At the a dielectric-dependent hybrid+SOC level, SrZrO3/KTaO3 on KNbO3(001) shows a hole barrier from the first layer into the second of -0.243 eV, a theoretical first layer's gap of 5.905 eV and a theoretical second layer's gap of 3.755 eV.

At the r²SCAN with HSE06's opening level, amorphous SiO2/largely crystalline HfO2 with a mixed oxide layer of 75% Cs and 25% Pb (remark: a learned potential made the glass) shows a theoretical slab gap of 3.667 eV.

At the a dielectric-dependent hybrid+SOC level, YSc0.5Al0.5O3/KSb0.5Nb0.5O3 (substrate: Ba0.5Pb0.5GeO3(001)) shows a hole barrier from the first layer into the second of 0.277 eV, a theoretical first layer's gap of 6.870 eV and a theoretical second layer's gap of 5.101 eV.

At the r²SCAN+rVV10 level, the Zn(0001)/NiF2(110) interface shows a shortest distance across of 2.16 Å and an interface dipole of -1.19 eV.